Computed values

With PBEsol on r2SCAN+rVV10 geometries, we obtain for a wurtzite-phase Ga$_{0.67}$Sc$_{0.33}$N (0001) layer between two grounded N-terminated HfN (111) contacts (monodomain ordered-alloy ferroelectric (zigzag minority-cation chains) 8 cation layers thick, B1 HfN constrained to its in-plane lattice, abrupt interfaces) (remark: not checked against measurements; an electrode reconstructed) an out-of-plane electric field in the film (negative if it opposes the polarization) of -7.9 MV/cm.
Calculations on a short-circuited Ru(0001)/ZrO$_2$(111)/Ru(0001) capacitor with a polar Pca2_1 film (6 cation planes thick, hcp Ru strained to fit the film, abrupt single-domain model, polarization counted from cubic fluorite, with 1/2 O removed for each outermost cation at its top interface, polarized toward the top interface) with r2SCAN+rVV10 (remark: not checked against measurements) yield an out-of-plane electric field in the film (negative if it opposes the polarization) of -0.9 MV/cm.